LAK on r²SCAN geometries run on low-density amorphous InGaZnO₄ (4.75 g/cm³), In atom (bonded to 5 O; to 6 O without the defect; 2.52 Å from the defect) at an O vacancy (charge 0; the missing O was bonded to 3 In and 1 Ga; nearest metals In at 2.0 Å, Ga at 2.0 Å, In at 2.2 Å, In at 2.5 Å and Zn at 3.5 Å) (remark: such values missed their lab check, which had only other elements; a learned potential made the glass) finished: quadrupole coupling C_Q of ¹¹⁵In = 120 MHz
rev-vdW-DF2 run on reaction Mo((CH3)3CN)2(N(CH3)2)2(NH2)* → Mo((CH3)3CN)2(N(CH3)2)2(NH)* + H* on Mo/N-terminated β-Mo2N(001) finished: N-H distance in the transition state (breaking bond) = 1.45 Å, magnitude of the transition state's imaginary frequency (rigid slab) = 1365 cm-1, net Bader charge on the adsorbate in the transition state = -1.31 e, zero-point correction to the forward barrier = -0.15 eV
PBE0-D3(BJ)/SMD//B3LYP-D4 run on aqueous Si(NH₂)₃-OSiH₃ + HF reaction (Si–O cleavage, silicon oxynitride cluster model), explicit solvation by 3 further H2O, 1 mol dm⁻³ etchant, by an associative mechanism (remark: this method missed its lab check) finished: Gibbs energy of the third intermediate relative to the separated reactants (adduct, 25 °C) = -59.8 kJ/mol, Gibbs energy of the fourth transition state relative to the separated reactants (Si-O breaks, 25 °C) = 5.4 kJ/mol, Gibbs energy of the product complex relative to the separated reactants (25 °C) = -65.8 kJ/mol
scalar-relativistic CCSD(T) run on neutral Na atom interacting with a neutral Ag atom in vacuum, lowest electronic state found, relative to the separated-atom limit (remark: not checked against measurements) finished: interaction energy (1.8 Å apart) = 1.617 eV, interaction energy (2 Å apart) = -0.223 eV, interaction energy (2.2 Å apart) = -1.090 eV
rev-vdW-DF2 run on CH₂CH(ads) → CH₂C(ads) + H(ads) on IrAl(110) with mixed Al/Ir termination (remark: not checked against measurements) finished: reaction energy (each species adsorbed separately) = 0.00 eV
HSE06 on r²SCAN geometries run on amorphous mixed oxide of indium, gallium and zinc in the atomic proportions 4:2:3, In atom (bonded to 5 O; 3.05 Å from the defect) at an O vacancy holding two H (charge +2; as one H on metal and a hydroxyl; the missing O was bonded to 3 In; nearest metals In at 2.1 Å, In at 2.5 Å, Zn at 2.8 Å, In at 2.9 Å and Zn at 3.4 Å) (remark: such values missed their lab check, which had only other elements; a learned potential made the glass) finished: quadrupole coupling C_Q of ¹¹⁵In = 333 MHz
r²SCAN+rVV10 run on single Rh atom adsorbed on clean WC(0001) with W as the outermost layer finished: distance to the nearest W atom (at its lowest site) = 2.50 Å, height above the clean surface's outermost atom (at its lowest site) = 1.86 Å, Bader charge (at its lowest site) = -0.65 e, magnitude of its Hirshfeld spin moment (at its lowest site) = 0.46 μB
LC-ωPBE-D3(BJ)/SMD//B3LYP-D4 run on the aqueous cleavage of the Si-O bond of Si(OH)2F-OSi(OH)3 (a cluster model of SiO2) by H2PO4⁻, 3 further explicit waters, etchant at 1 mol/L, associative path (remark: this method missed its lab check) finished: Gibbs energy of the reactant complex relative to the separated reactants (25 °C) = -18.5 kJ/mol, Gibbs energy of the first transition state relative to the separated reactants (Si-O forms, 25 °C) = 12.7 kJ/mol, Gibbs energy of the intermediate relative to the separated reactants (adduct, 25 °C) = 0.2 kJ/mol, Gibbs energy of the second transition state relative to the separated reactants (Si-O breaks and H transfer, 25 °C) = 30.3 kJ/mol, Gibbs energy of the product complex relative to the separated reactants (25 °C) = 1.1 kJ/mol